Calculated properties

KPbScBr6 (P-31c) | r²SCAN+rVV10 | calculated minimum direct band gap: 3.42 eV | calculated band gap with SOC: 3.24 eV
monoclinic AgAu2F8 (P2_1/c, monoclinic) | hybrid DFT (HSE06) | calculated minimum direct band gap: 2.27 eV | calculated band gap with SOC: 2.16 eV
Sr2BiFeO6 (Fm-3m) | hybrid DFT (HSE06) | calculated minimum direct band gap: 1.47 eV | calculated band gap with SOC: 1.50 eV
C28H24N2O4S4 (P-1) | hybrid DFT (HSE06) | calculated minimum direct band gap: 1.94 eV | calculated band gap with SOC: 1.73 eV